Simulation summary

| crystal | system | theory | remark | reaction energy (from the separated reactants to the adsorbed products) [eV] |
|---|---|---|---|---|
| amorphous Ta2O5 with 4.7 OH per nm² | reaction HfCp2Me2 → Hf(C5H5)2Me* + Me* (HfCp2Me2 = bis(cyclopentadienyl)dimethylhafnium), 1.27 nm² cell | ωB97M-V//r²SCAN+rVV10 | not checked against measurements; one patch of a glass that a learned potential made; the slab has a lower form | -1.69 |